Calculated properties

rev-vdW-DF2 predicts that the band of the O-H stretch of weakly hydrogen-bonded OH bonded to Si (the lower in wavenumber of 2 such; one mode per cell) at the reacting site after the step O-MoOCl3* + H2O → O-MoOCl2(OH)* + HCl (earlier: MoOCl4 binds at O-H and loses Cl as HCl) on low-cristobalite SiO2(101) (single-silanol coverage: 4.9 nm⁻²) (1.6 nm² surface cell) (remark: such values missed their lab check in r2SCAN+rVV10; the product may have lower forms) has a harmonic wavenumber of 3527 1/cm.
r2SCAN predicts that the (C_Al–C_Al) defect complex in alpha-Al2O3 (R-3c, No. 167) (charge +4, Ci symmetry, local vibrational mode: the 4th highest of 6, shared by the defect's C and C) (remark: its lab check passed, but had no case like this) has a harmonic wavenumber of 1307 1/cm and a harmonic frequency with both ¹²C atoms of the defect replaced by ¹³C of 1269 1/cm.
r2SCAN+rVV10 gives the band of the bend of OH bonded to two Hf (mixed with the Hf-O stretch of OH bonded to two Hf; the 4th highest in wavenumber of 4 such; one mode per cell) at the reacting site after the step O-HfCl3* + H2O → O-HfCl2(OH)* + HCl (earlier: HfCl4 binds at O-H and loses Cl as HCl) on OH-covered monoclinic HfO2(-111) (2.3 terminal OH nm⁻², 2.3 bridging OH nm⁻²) (1.3 nm² surface cell) (remark: such values missed their lab check in r2SCAN+rVV10; the product may have lower forms) a harmonic wavenumber of 487 1/cm and a harmonic wavenumber ν̃ of the deuterated analogue (D instead of H) of 385 1/cm.